DFT results

r²SCAN+rVV10 gives CoRu2Mo (11-20) [P-6m2] (t_film = 8.1 Å) an electronic density of states near the Fermi level (within about 0.2 eV) of 0.849 states/eV per atom, a spin polarization P close to the Fermi level of -20.51 % and a maximum local spin moment of 2.135 μ_B.
mBEEF predicts that CuPt2SrSi2 [P-3m1] has an electronic density of states near the Fermi level (within about 0.2 eV) of 0.333 states/eV per atom.